DFT results

We ran DFT (r2SCAN) on substitutional C on the N site at a pure-screw threading dislocation (b = c) in aluminum nitride in P6₃mc, No. 186 ([0001] Burgers vector, [0001] line, energetically preferred core among those found, defect–defect distance along the line 10.0 Å) and found that its shortest interatomic distance from C in the bulk crystal (charge state -1) is 1.89 angstrom and its Löwdin atomic charge on C in the bulk (q = -1) is -1.23 e.